cubic molybdenum (Im-3m, no. 229), step running along the [1-11] direction on the (110) facet, unreconstructed, monatomic step, from vicinal (6 5 -1), terrace width 14.1 Å / DFT-PBEsol (remark: the same calculation in r2SCAN+rVV10 missed its lab check) / energy to form one repeat length of step edge: 453 meV / formation energy per unit length of step edge: 167.2 meV/Å
hexagonal elemental ruthenium (P6<sub>3</sub>/mmc, no. 194), non-close-packed step running along [1-100] on the (0001) surface, vicinal (1 1 -2 14), 9.4 Å terraces, step height 1 ML, no reconstruction, avg. of 2 alternating steps / RPBE on rescaled PBEsol geometries (remark: the same calculation in r2SCAN+rVV10 missed its lab check) / energy to form one repeat length of step edge: 1007 meV / formation energy per unit length of step edge: 213.2 meV/Å
NiAl (Pm-3m), step along [1-11] on the (110) surface, unreconstructed, one layer high, from the vicinal (3 2 -1) surface with terraces 5.8 Å wide / RPBE on rescaled PBEsol geometries (remark: the same calculation in r2SCAN+rVV10 missed its lab check) / energy to form one repeat length of step edge: 617 meV / formation energy per unit length of step edge: 122.2 meV/Å
Rh (Fm-3m), step along [010] on the (100) surface, unreconstructed, one layer high, from the vicinal (401) surface with terraces 7.5 Å wide / DFT-PBEsol (remark: the same calculation in r2SCAN+rVV10 missed its lab check) / energy to form one repeat length of step edge: 466 meV / formation energy per unit length of step edge: 123.6 meV/Å
scandium trialuminide, A-type step on the (111) surface, L12 structure, unreconstructed, one layer high, from the vicinal (112) surface with terraces 6.7 Å wide, lowest-energy edge termination in PBEsol at midway chemical potentials, whose least coordinated atom is Sc with 7 neighbours, with 0.33 more Sc atoms per period than the crystal and its terraces would have / RPBE on rescaled PBEsol geometries (remark: the same calculation in r2SCAN+rVV10 missed its lab check) / E<sub>step</sub> per period (μ halfway between the pure-element limits): 433 meV / step line energy at the midpoint of the chemical potential range bounded by the pure elements: 74.0 meV/Å / E<sub>step</sub> per period (Al-rich, μ_Al = μ of pure Al): 723 meV / E<sub>step</sub> per period (Sc-rich, μ_Sc = μ of pure Sc): 144 meV
cubic ruthenium monoaluminide (Pm-3m, no. 221), step running along the [1-10] direction on the (110) facet, vicinal (2 2 -1), terrace width = 6.0 Å, step height = 1 layer, unreconstructed, minimum-energy edge termination (PBEsol, midpoint μ), CN_min = 7 (Al), Al excess vs bulk + terraces = 0.5 atoms/period / RPBE on rescaled PBEsol geometries (remark: the same calculation in r2SCAN+rVV10 missed its lab check) / E<sub>step</sub> per period (μ halfway between the pure-element limits): 201 meV / step line energy at the midpoint of the chemical potential range bounded by the pure elements: 47.1 meV/Å / E<sub>step</sub> per period (Ru-rich, μ_Ru = μ of pure Ru): 516 meV / E<sub>step</sub> per period (Al-rich, μ_Al = μ of pure Al): -113 meV
nickel disilicide, close-packed B-type step (triangular microfacet) on the (111) surface, cubic fluorite, unreconstructed, terrace termination: full Si-Ni-Si layer, step height: one layer, vicinal plane: (331), terrace width: 7.7 Å, edge: lowest in PBEsol energy at midpoint μ, least coordinated edge atom: Ni (CN 6), edge composition: stoichiometric / LDA on rescaled PBEsol geometries (remark: the same calculation in r2SCAN+rVV10 missed its lab check) / energy to form one repeat length of step edge: 444 meV / formation energy per unit length of step edge: 117.0 meV/Å
cubic wolfram (Im-3m, no. 229), step running along the [1-11] direction on the (110) facet, unreconstructed, monatomic step, from vicinal (5 4 -1), terrace width 11.6 Å / RPBE on rescaled PBEsol geometries (remark: the same calculation in r2SCAN+rVV10 missed its lab check) / energy to form one repeat length of step edge: 476 meV / formation energy per unit length of step edge: 171.8 meV/Å
cubic iridium (Fm-3m, no. 225), A-type step on the (111) surface, unreconstructed, monatomic step, from vicinal (112), terrace width 6.3 Å / r2SCAN+rVV10 on rescaled PBEsol geometries (remark: this method missed its lab check) / energy to form one repeat length of step edge: 742 meV / formation energy per unit length of step edge: 272.7 meV/Å
hexagonal cobalt metal (P6<sub>3</sub>/mmc, no. 194), close-packed step edges (alternating A/B) on the (0001) face, vicinal (01-14), 4.2 Å terraces, step height 1 ML, no reconstruction, avg. of 2 alternating steps / DFT-PBEsol (remark: the same calculation in r2SCAN+rVV10 missed its lab check) / energy to form one repeat length of step edge: 475 meV / formation energy per unit length of step edge: 193.7 meV/Å
cubic copper (Fm-3m, no. 225), step running along the [001] direction on the (110) facet, unreconstructed, monatomic step, from vicinal (650), terrace width 13.9 Å / RPBE on rescaled PBEsol geometries (remark: the same calculation in r2SCAN+rVV10 missed its lab check) / energy to form one repeat length of step edge: 116 meV / formation energy per unit length of step edge: 31.4 meV/Å
cubic aluminium (Fm-3m, no. 225), step running along the [010] direction on the (100) facet, unreconstructed, monatomic step, from vicinal (701), terrace width 14.1 Å / DFT-PBEsol (remark: the same calculation in r2SCAN+rVV10 missed its lab check; not converged with the slab's thickness or the k-mesh) / energy to form one repeat length of step edge: 258 meV / formation energy per unit length of step edge: 64.3 meV/Å
cobalt disilicide, non-close-packed step running along [11-2] on the (111) surface, fluorite structure, unreconstructed, full Si-Co-Si trilayer termination, stoichiometric single-layer step on vicinal (153), terrace width 5.6 Å, second most stable edge in PBEsol at midpoint chemical potentials, lowest-coordinated edge atom 5-fold Si / DFT-PBEsol (remark: the same calculation in r2SCAN+rVV10 missed its lab check) / energy to form one repeat length of step edge: 1901 meV / formation energy per unit length of step edge: 292.1 meV/Å